Simulation summary

BiU3O4 (space group P4/mmm) by DFT-HSE06 -> maximum absolute site-projected moment within U spheres 2.15 Bohr magnetons, maximum absolute site-projected moment within Bi spheres 0.14 Bohr magnetons
FrTi3F9 (space group C2/m) by DFT-HSE06 -> maximum absolute site-projected moment within Ti spheres 1.00 Bohr magnetons
Ag5Rh2F12 (space group C2/m) by DFT-HSE06 -> maximum absolute site-projected moment within Ag spheres 0.56 Bohr magnetons
C5H18N2O21Se6V3 (space group P1) by DFT-HSE06 -> maximum absolute site-projected moment within V spheres 0.72 Bohr magnetons, maximum absolute site-projected moment within O spheres 0.11 Bohr magnetons
quadruple perovskite CaCu3Fe4O12 (space group Im-3) by DFT-HSE06 -> maximum absolute site-projected moment within Fe spheres 3.93 Bohr magnetons, maximum absolute site-projected moment within O spheres 0.12 Bohr magnetons
PbNb5Se8 (space group C2/m) by DFT-HSE06 -> maximum absolute site-projected moment within Nb spheres 0.13 Bohr magnetons
Li3V2O2(PO4)2 (space group P-1) by DFT-HSE06 -> maximum absolute site-projected moment within V spheres 1.49 Bohr magnetons
C24H16CuF6O4 (space group P-1) by DFT-HSE06 -> maximum absolute site-projected moment within Cu spheres 0.74 Bohr magnetons
ZnUF6 (space group C2/m) by DFT-HSE06 -> maximum absolute site-projected moment within U spheres 1.67 Bohr magnetons
K2LiUBr6 (space group Fm-3m) by DFT-HSE06 -> maximum absolute site-projected moment within U spheres 2.77 Bohr magnetons
RbMnZrF7 (space group Cmcm) by DFT-HSE06 -> maximum absolute site-projected moment within Mn spheres 4.31 Bohr magnetons
KZnTiSe3 (space group P21/m) by DFT-HSE06 -> maximum absolute site-projected moment within Ti spheres 0.84 Bohr magnetons
Nb3WTe6Se2 (space group Imm2) by DFT-HSE06 -> maximum absolute site-projected moment within Nb spheres 0.60 Bohr magnetons
CaU(PO4)2 (space group Pnma) by DFT-HSE06 -> maximum absolute site-projected moment within U spheres 1.72 Bohr magnetons
BiPdIrO6 (space group P42nm) by DFT-HSE06 -> maximum absolute site-projected moment within Ir spheres 0.54 Bohr magnetons, maximum absolute site-projected moment within Pd spheres 0.24 Bohr magnetons, maximum absolute site-projected moment within O spheres 0.15 Bohr magnetons
CsUCl6 (space group R-3m) by DFT-HSE06 -> maximum absolute site-projected moment within U spheres 1.06 Bohr magnetons
Li2NbCl6 (space group Pnnm) by DFT-HSE06 -> maximum absolute site-projected moment within Nb spheres 0.65 Bohr magnetons
Li2FeIn(P2O7)2 (space group P1) by DFT-HSE06 -> maximum absolute site-projected moment within Fe spheres 4.09 Bohr magnetons
Na3Co(AsO4)(CO3) (space group P21) by DFT-HSE06 -> maximum absolute site-projected moment within Co spheres 2.62 Bohr magnetons
BaV(SO4)2 (space group R-3) by DFT-HSE06 -> maximum absolute site-projected moment within V spheres 2.33 Bohr magnetons
CsRbVSe3 (space group C2/m) by DFT-HSE06 -> maximum absolute site-projected moment within V spheres 0.80 Bohr magnetons
NiNb2O6 (space group Pbcn) by DFT-HSE06 -> maximum absolute site-projected moment within Ni spheres 1.72 Bohr magnetons
CaPd3Rh4O12 (space group Im-3) by DFT-HSE06 -> maximum absolute site-projected moment within Rh spheres 0.39 Bohr magnetons, maximum absolute site-projected moment within Pd spheres 0.19 Bohr magnetons, maximum absolute site-projected moment within O spheres 0.12 Bohr magnetons
Ni5SnS (space group P4/mmm) by DFT-HSE06 -> maximum absolute site-projected moment within Ni spheres 0.33 Bohr magnetons
Co3O2F4 (space group P21/c) by DFT-HSE06 -> maximum absolute site-projected moment within Co spheres 2.89 Bohr magnetons, maximum absolute site-projected moment within O spheres 0.21 Bohr magnetons
CuSe4S2Br2 (space group P-1) by DFT-HSE06 -> maximum absolute site-projected moment within Cu spheres 0.47 Bohr magnetons
ZrVSi2O7 (space group C2) by DFT-HSE06 -> maximum absolute site-projected moment within V spheres 2.27 Bohr magnetons
Ta3Te4S2 (space group P3m1) by DFT-HSE06 -> maximum absolute site-projected moment within Ta spheres 0.41 Bohr magnetons
BaPa(PO4)2 (space group C2/c) by DFT-HSE06 -> maximum absolute site-projected moment within Pa spheres 0.83 Bohr magnetons
Tl2WOCl5 (space group I4mm) by DFT-HSE06 -> maximum absolute site-projected moment within W spheres 0.31 Bohr magnetons
RbNiSbF6 (space group P3) by DFT-HSE06 -> maximum absolute site-projected moment within Ni spheres 1.74 Bohr magnetons
CsInUBr6 (space group P-31c) by DFT-HSE06 -> maximum absolute site-projected moment within U spheres 1.95 Bohr magnetons